Calculated properties

| formula | symmetry | case | method | remark | defect formation enthalpy ΔHf [eV] |
|---|---|---|---|---|---|
| tetragonal W2Ir9Pt | P4/mmm, no. 123 | neutral Pt vacancy (VPt), pure-element reservoirs, 48-atom supercell | HSE06 | doubtful: it includes the strain energy of another functional's geometry | 1.87 |
| trigonal Mg2Zn4SeTe5 | P3m1, no. 156 | neutral Te vacancy (VTe) (site 4 of 5), pure-element reservoirs, 36-atom supercell | LDA | doubtful: it includes the strain energy of another functional's geometry | 3.96 |
| W2TiMoTe8 | P-6m2 | neutral O interstitial, 36-atom cell, from the pure elements | rVV10 | - | -1.50 |
| hexagonal TiMo3Se8 | P-6m2, no. 187 | neutral H interstitial (H_i), pure-element reservoirs, 36-atom supercell | LDA | doubtful: it includes the strain energy of another functional's geometry | -0.55 |
| trigonal PtNiAgAl3 | P3m1, no. 156 | neutral Pt vacancy (VPt), pure-element reservoirs, 24-atom supercell | r2SCAN | - | 1.27 |
| orthorhombic V3SiC | Pnma, no. 62 | neutral Si vacancy (Vac_Si), pure-element reservoirs, 40-atom supercell | r2SCAN | - | 3.60 |
| tetragonal TaPd9Ga2 | P4/mmm, no. 123 | neutral Pd antisite on the Ga site (PdGa), pure-element reservoirs, 48-atom supercell | HSE06 | doubtful: it includes the strain energy of another functional's geometry | 2.47 |
| cubic MnCoPtZn | F-43m, no. 216 | neutral Co vacancy (VCo), pure-element reservoirs, 32-atom supercell | MACE-MPA-0 (machine-learned potential) | - | 0.30 |